trigonal Sr5Nb4O15 (P-3c1), electrons by r²SCAN+SOC -> max. power factor/τ (T = 300 K) 21 ×10¹⁰ W/(m K² s), max. power factor/τ (T = 600 K) 38 ×10¹⁰ W/(m K² s), max. power factor/τ (T = 900 K) 49 ×10¹⁰ W/(m K² s)
orthorhombic Sr2GaSbSe5 (Cmc2_1) by r²SCAN+rVV10 -> Sb a-axis RMS displacement at 298 K 0.104 Å, √⟨u_b²⟩ of Sb at 298 K 0.105 Å, root-mean-square displacement of antimony along the c axis at 298 K 0.121 Å, Se a-axis RMS displacement at 298 K 0.101 Å, √⟨u_b²⟩ of Se at 298 K 0.113 Å, root-mean-square displacement of selenium along the c axis at 298 K 0.112 Å
RbPa2SbS8 (Cm) by r²SCAN+rVV10 shifted to the HSE06 gap -> coefficient of direct absorption for 589 nm light 13 per μm
tetragonal IrCuZn2 (P4/mmm) by DFT (r2SCAN) -> EFG V_zz (Ir) 8.85 ×10²¹ V/m², EFG asymmetry parameter η at the Ir site 0.00, Ir quadrupolar coupling magnitude 175 MHz, highest Ir NQR frequency 87.3 MHz
rhombohedral Ti2Co4GaGe (R-3m) by r²SCAN+SOC -> magnetic anisotropy energy density 0.0013 MJ/m³, magnetocrystalline anisotropy (MCA) 0.0002 meV per magnetic atom
ReNClF5 (P21/m) by r²SCAN+rVV10 shifted to the HSE06 gap -> ν_d 16
I4_1/amd Sn(101) on P-62m TaN(11-20) by r²SCAN+rVV10 -> work function difference (Sn minus TaN) -0.85 eV
cubic NbMnFeGe (F-43m) by DFT (r2SCAN) (remark: With all its spins parallel, the crystal lies 34 meV per spin above this order in r2SCAN, which is far less than in the model. So its spins don't follow the model, and none of these values can be relied on) -> Θ_CW -146 K